Computed values

InGaZnO$_{4}$ (amorphous), O atom (bonded to 2 In and 1 Zn; 2.81 Å from the defect) at an O vacancy holding one H (charge -1; as H on metal; the missing O was bonded to 1 In, 1 Ga and 2 Zn; nearest metals Ga at 1.7 Å, Zn at 2.0 Å, Zn at 2.4 Å, In at 3.1 Å and Ga at 3.2 Å) | r²SCAN (remark: such values missed their lab check; a learned potential made the glass; it may ionize in a larger cell; metals trap two of the electrons, and in HSE06 such forms are almost never as stable as charge +1; the sign means little, as η is near 1) | ¹⁷O quadrupolar coupling constant C_Q: 5.35 MHz | EFG asymmetry parameter η: 0.98